At the HSE06 on r2SCAN+rVV10 geometries level, bilayer ZrSe<sub>2</sub> (parallel, AbC BcA stacking) (site letters run upward through the stack, cations lowercase and anions uppercase) (remark: not checked against measurements) shows a computed band gap of 1.1 eV. According to DFT (PBEsol), interstitial Ar in 4H-SiC (space group P63mc) (in the lowest form on its migration path) (remark: not checked against measurements) has a lowest principal value of the elastic dipole (positive if it expands the crystal) (charge 0) of 14.7 eV, a middle principal value of the elastic dipole (positive if it expands the crystal) (charge 0) of 14.7 eV and a highest principal value of the elastic dipole (positive if it expands the crystal) (charge 0) of 50.2 eV. Experiment gives GaAs (zincblende, F-43m) a defect level above the valence band of 0.11 eV (for Mn, acceptor, Ga site). At the DD-r2SCAN level, Mn on Ga's site in zinc-blende GaAs (space group F-43m) (in its lowest form at each charge) shows a transition level above valence band (0/-1) of 0.15 eV, a pressure coefficient of the transition level's height above the valence band (0/-1) of 5 meV/GPa and a pressure coefficient of the transition level's depth below the conduction band (0/-1) of 108 meV/GPa. At the scalar-relativistic r2SCAN level, the H–B pair (neutral atoms, isolated) (lowest state found, V(r)/(Z_1Z_2e²/4πε_0r)) (remark: not checked against measurements) shows a screening function (0.6 Å apart) of 0.0937, a screening function (0.7 Å apart) of 0.0448, a screening function (0.8 Å apart) of 0.00843, a screening function (0.9 Å apart) of -0.0179 and a screening function (1 Å apart) of -0.0365. At the binary-encounter-Bethe (BEB) theory on Hartree-Fock orbitals with an ωB97M-V threshold level, gaseous Te(SMe)2 (name: bis(methanethiolato)tellurium) (remark: not checked against measurements) shows a total electron-impact ionization cross section at 10 eV of 0.682 Å², a total electron-impact ionization cross section at 12 eV of 2.11 Å², a total electron-impact ionization cross section at 15 eV of 4.70 Å², a total electron-impact ionization cross section at 20 eV of 8.91 Å², a total electron-impact ionization cross section at 30 eV of 14.3 Å² and a total electron-impact ionization cross section at 50 eV of 18.0 Å². According to transition-state theory on r2SCAN+rVV10, HfCl4 adsorbed on a full inhibitor layer of acetylacetone (enol) (bound by Hacac → C5H7O2* + ½ H2; 2.7 per nm²) on bare cobalt(0001) (1.47 nm² periodic slab, gas held at 10 Pa) (remark: not checked against measurements; with estimated vibrations) has a log10 of the equilibrium fractional coverage by the intact molecule, ignoring reactions (250 °C) of -9.2. According to B2GP-PLYP-D3(BJ)//ωB97X-D3(BJ), the gas-phase dissociation Zn(acac) → Zn + acac (acac: acetylacetonato) (remark: not checked against measurements) has a bond dissociation energy at 0 K of 1.82 eV. According to B3LYP-D4/C-PCM, the second transition state in the aqueous cleavage of the Si-C bond of Si(OH)3-CH2SiH3 (a cluster model of SiC or SiCO) by OH⁻ (no further explicit waters, etchant at 1 mol/L, associative path; at this point: Si-C breaks and H transfer) has a Si-C distance (bond to the leaving group) of 2.844 Å and a magnitude of the imaginary frequency of 210 cm-1.